First-principles data

Q: What does r2SCAN+rVV10 give for supported Ta_4 cluster on bare β-phase Si3N4(0001) (most stable 3D or vertical isomer) (remark: an atom lies within the surface; the surface is metastable, as it has a lower form)?
A: The shortest Ta-Ta distance within the cluster is 2.62 Å, the shortest distance to a surface N atom is 2.12 Å, the net Bader charge on the cluster is 3.49 e, the net Hirshfeld spin moment on the cluster is 1.6 μB and the adhesion energy against the free cluster frozen in this shape (positive if bound) is 15.74 eV.